{"formula": "clean TiN(100) slab versus an a-Si₃N₄ slab with mixed termination (4.3 NH₂ + 4.3 NH per nm²)", "case": "initial uptake of bis(cyclopentadienyl)ruthenium after the inhibitor aniline (100 Pa; a layer with a one-molecule gap in each cell wherever it stays), p_precursor = 10 Pa", "xc": "transition-state theory on rev-vdW-DF2//r2SCAN+rVV10 (no better than guessing on published processes)", "remark": "this method missed its lab check on sticking probabilities; first steps on ideal surfaces, not a film's selectivity; one patch of a glass that a learned potential made; the slab has a lower form; this approach missed its lab check on selectivity; uptake on TiN(100) is rough", "log₁₀(r(TiN(100))/r(Si₃N₄)), T = 250 °C": 17.1, "log₁₀(r(TiN(100))/r(Si₃N₄)), T = 350 °C": 14.5}